Simulation summary

DFT-r2SCAN predicts that Cr at an interstitial site in TiC (Fm-3m) has a Bader charge of Cr of 0.90 e, a magnetic moment of Cr of 0 μB, a relaxation volume of 20.4 Å³, a shortest Cr-C distance of 1.84 Å and a shortest Cr-Ti distance of 2.25 Å.